Q: What does r2SCAN give for La2Ni2In [P4/mbm]?
A: The E_f is -0.44 eV atom⁻¹.

Task: estimate the r2SCAN+rVV10 result for CsSiN2H(010) surface [Pca2_1].
Answer: E_vac − E_VBM 1.28 eV

Q: What does PBE give for LaNi2P2(112) surface [I4/mmm] (NSP calculation)?
A: The work function φ is 3.65 eV.

Task: estimate the VASP (PBEsol), unrelaxed result for Al3Li with 3.2% Be for Li.
Answer: APB energy on the glide plane 104 mJ/m², antiphase boundary energy γ_APB in the cross-slip plane 120 mJ/m² and relative lattice constant change Δa/a due to the solute -0.439 %

Task: estimate the LDA result for K2LuYO4 [P2/m].
Answer: E_f -3.09 eV atom⁻¹

Task: estimate the r2SCAN result for Mg(BF4)2 [R-3].
Answer: net magnetization 0.00 μ_B/atom

Q: What does PBE give for Nd2NiPbSb [Pmm2] (remark: 4f levels left out)?
A: The calculated band-gap energy is 0.00 eV.

Q: What does PBEsol give for the (111) diamond surface with 2/3 ML H and 1/3 ML F coverage at a strain of −1.5% (remark: counted from the hydrogen-terminated face)?
A: The change in surface stress (Δf) is 0.0317 N/m.

Q: What does HSE06 give for ThN2H2 [P2_1/c]?
A: The calculated band-gap energy is 3.86 eV.

Q: What does r2SCAN give for LaTh2GaAs2 [Imm2]?
A: The volume per atom is 28.4 Å³/atom.

Task: estimate the r2SCAN result for CaThGe3 [P-4m2].
Answer: volume per atom 23.7 Å³/atom

Task: estimate the PBEsol result for Ag2SnCl6 [P-31m].
Answer: net magnetization 0.00 μ_B/atom

Q: What does r2SCAN give for RbGaMo2O8 [P-3m1]?
A: The self-trapping energy of the hole polaron is 0.54 eV and the hole polaron level above the VBM is 1.49 eV.

Q: What does r2SCAN+rVV10 give for Ti3As2S6 [R-3m]?
A: The volume per atom is 20.1 Å³/atom.

Task: estimate the PBEsol result for AgCuZnCl4 [Pc].
Answer: mass density 3.84 g cm⁻³

Task: estimate the DFT code (PBEsol) result for GaN: GaN with 3 Be and 2 H added, and 3 Ga removed, in charge state −1, structure 73f7b8.
Answer: energy relative to the initial configuration -0.41 eV

Task: estimate the r2SCAN result for Ru2PtSiP [P3m1].
Answer: mass density 10.55 g cm⁻³, decomposition energy ΔEd (compound minus competing phases) 53 meV/atom, energy of cohesion 5.85 eV atom⁻¹ and N(EF) 0.25 per eV per atom

Task: estimate the PET-MAD corrected by r2SCAN, by classical dynamics result for BaPaF7 [P21/m] (element: F, temperature: 800, vacancies: 0) (remark: from simulated cells that differ widely).
Answer: log Dtr (or upper bound) for F in the ideal lattice from DFT-corrected MLIP MD at T = 800 K -5.45 cm²/s, base-10 logarithm of the partial ionic conductivity of fluorine at 800 K with no defects introduced (value or upper bound) -0.76 log₁₀ of S/cm and activation energy of fluorine self-diffusion in the defect-free crystal from molecular dynamics with a DFT-corrected interatomic potential 0.25 eV

Q: What does r2SCAN give for HeZr8C4 [R-3m]?
A: The E_f is -0.48 eV atom⁻¹.

Task: estimate the r2SCAN+rVV10 result for UB2O6 [C2/c].
Answer: mass density 5.27 g cm⁻³, decomposition energy ΔEd (compound minus competing phases) -12 meV/atom and energy of cohesion 6.85 eV atom⁻¹
Measurements on it find a density of 5.1 g/cm³ (calculated from X-ray cell, X-ray diffraction).

Task: estimate the B3LYP-D3(BJ) saddle energies with OrbMol vibrations in transition-state theory result for BCl3, 200 °C.
Answer: log₁₀ S (selectivity for oxide) -4.31

Q: What does r2SCAN give for KBaMgF5 [P4/nmm]?
A: The E_f is -3.78 eV atom⁻¹.

Task: estimate the r2SCAN+rVV10 result for Y2RuPd [Fm-3m].
Answer: net magnetization 0.00 μ_B/atom

Q: What does r2SCAN give for InRh3V4O16 [P2/m]?
A: The net magnetization is 0.00 μ_B/atom.